Simulation summary

Q: What does r2SCAN+SOC give for bismuth at the tin position (Bi$_{Sn}$) (next to 4 Hf, 4 Ni and 2 Ti) in ordered Hf$_{0.5}$Ti$_{0.5}$NiSn in Pmn2$_{1}$, No. 31 (1/8 substitution) (remark: doubtful: it includes the strain energy of another functional's geometry)?
A: The energy of substitution is 1.08 eV.

Task: estimate the PBE result for Al substituting for Ga in wurtzite GaAs in P63mc (1 in 24) (remark: doubtful: it includes the strain energy of another functional's geometry).
Answer: energy of substitution -0.31 eV

Task: estimate the PBE result for vanadium at the zirconium position (8-fold site) in Zr$_{3}$GeO$_{8}$ in I$\bar{4}$2m, No. 121 (1/6 substitution) (remark: doubtful: it includes the strain energy of another functional's geometry).
Answer: energy of substitution 4.87 eV

Task: estimate the PBEsol result for aluminum at the silicon position (Al$_{Si}$) (site 1 of 2) in HfSiC$_{2}$ in P3m1, No. 156 (1/18 substitution).
Answer: energy of substitution 1.14 eV

Q: What does PET-OMat-S (machine-learned potential) give for Ni substituting for Au in hcp Au in P63/mmc (1 in 36)?
A: The energy of substitution is 0.29 eV.

Q: What does PW91 give for cadmium at the indium position (Cd$_{In}$) (site 1 of 2) in ordered In$_{0.5}$Ga$_{0.5}$P in R3m, No. 160 (1/8 substitution) (remark: doubtful: it includes the strain energy of another functional's geometry)?
A: The energy of substitution is 0.85 eV.

Task: estimate the PBEsol result for indium at the titanium position (In$_{Ti}$) in TiN (titanium mononitride) (1/16 substitution).
Answer: energy of substitution 6.10 eV

Task: estimate the r2SCAN+rVV10 result for Sb substituting for Cd in CdH2O2 in P-3m1 (1 in 9).
Answer: energy of substitution 2.21 eV

Q: What does PBEsol give for Ga substituting for Sn in SnGe in R-3m (1 in 14)?
A: The energy of substitution is 0.08 eV.

Q: What does PET-OMat-S (machine-learned potential) give for tin at the gallium position (Sn$_{Ga}$) in AlGa$_{2}$As$_{3}$ in Imm2, No. 44 (1/10 substitution)?
A: The energy of substitution is 0.87 eV.

Task: estimate the PBE result for tin at the aluminum position (Sn$_{Al}$) (next to 2 Al, 4 Cu and 4 Ru) in RuCuAl$_{3}$ in I4mm, No. 107 (1/15 substitution).
Answer: energy of substitution 1.48 eV

Q: What does PBEsol give for zinc at the indium position (Zn$_{In}$) (site 2 of 3) in a sheet of In$_{5}$GaS$_{6}$ (1/15 substitution)?
A: The energy of substitution is 0.96 eV.

Task: estimate the rev-vdW-DF2 result for chlorine at the selenium position (Cl$_{Se}$) in ordered MoSe$_{0.5}$Te$_{1.5}$ in P$\bar{6}$m2, No. 187 (1/6 substitution).
Answer: energy of substitution 0.54 eV

Q: What does SevenNet-0 (machine-learned potential) give for Ge substituting for Ga (site 3 of 3) in AlGaAs2 in Cm (1 in 9)?
A: The energy of substitution is 0.77 eV.

Q: What does LDA give for Ge substituting for P (4-fold site) in γ-P3N5 in Imm2 (1 in 12) (remark: doubtful: it includes the strain energy of another functional's geometry)?
A: The energy of substitution is 3.67 eV.

Task: estimate the optB86b-vdW result for aluminum at the zinc position (Al$_{Zn}$) (site 1 of 3) in Cd$_{3}$Zn$_{3}$S$_{5}$Te in P3m1, No. 156 (1/9 substitution) (remark: doubtful: it includes the strain energy of another functional's geometry).
Answer: energy of substitution 0.32 eV

Q: What does r2SCAN give for mercury at the indium position (Hg$_{In}$) in Sc$_{6}$CdIn in P$\bar{6}$m2, No. 187 (1/6 substitution)?
A: The energy of substitution is 0.38 eV.

Q: What does PET-OMAD-S (machine-learned potential) give for zinc at the tin position (Zn$_{Sn}$) in GaSn in I$\bar{4}$m2, No. 119 (1/16 substitution)?
A: The energy of substitution is 0.36 eV.

Task: estimate the PBE result for bismuth at the selenium position (Bi$_{Se}$) (next to 3 Cd and 1 Zn) in CdZn$_{2}$Se$_{3}$ in P3m1, No. 156 (1/12 substitution) (remark: doubtful: it includes the strain energy of another functional's geometry).
Answer: energy of substitution 2.66 eV

Q: What does SevenNet-0 (machine-learned potential) give for titanium at the niobium position (Ti$_{Nb}$) (site 3 of 5) in Nb$_{5}$C$_{2}$N$_{3}$ in Cm, No. 8 (1/15 substitution)?
A: The energy of substitution is -0.98 eV.

Q: What does PET-MAD-S 1.6 (machine-learned potential) give for Zn substituting for Ga (site 3 of 5) in Ga5AlP4As2 in P3m1 (1 in 15)?
A: The energy of substitution is 0.27 eV.

Q: What does PBE+D3(BJ) give for scandium at the molybdenum position (Sc$_{Mo}$) in 2H-molybdenum disulphide in P6$_{3}$/mmc, No. 194 (1/8 substitution)?
A: The energy of substitution is 0.71 eV.

Task: estimate the PET-MAD-S 1.6+D3(BJ) (machine-learned potential) result for ruthenium at the indium position (Ru$_{In}$) (next to 3 As and 1 P) in CuPt-ordered InP$_{0.5}$As$_{0.5}$ (1/14 substitution).
Answer: energy of substitution 2.05 eV

Q: What does PBE+D3(BJ) give for tellurium at the phosphorus position (Te$_{P}$) in wurtzite boron phosphide (1/18 substitution) (remark: doubtful: it includes the strain energy of another functional's geometry)?
A: The energy of substitution is 3.75 eV.